| compound | space group | functional | cell volume per atom [A^3/atom] |
|---|---|---|---|
| AgSn₂ | R3̄m, No. 166 | LDA+SOC | 24.1 |